crystal, functional, shortest bond from adsorbate O to surface Rh [Å], shortest bond from adsorbate C to surface Rh [Å], longest O-C bond length within the adsorbate [Å], longest C-C bond length within the adsorbate [Å], longest C-F bond length within the adsorbate [Å]
CF₃C(O)₂CC(CF₃)O on the (211) surface of rhodium, rev-vdW-DF2, 2.02, 2.05, 1.42, 1.58, 1.38